DFT results

crystal & symmetry & system & functional & lattice parameter along the a axis [Å] & c [Å] & average distance from the dopant site to its 2 nearest neighbors [Å] & atomic volume change ΔΩ/Ω_0 [%] \\
\hline
TiO2 & P3121, No. 152 & P_{O} defect, 1 in 18 & PBE & 5.798 & 6.388 & 2.422 & 2.032 \\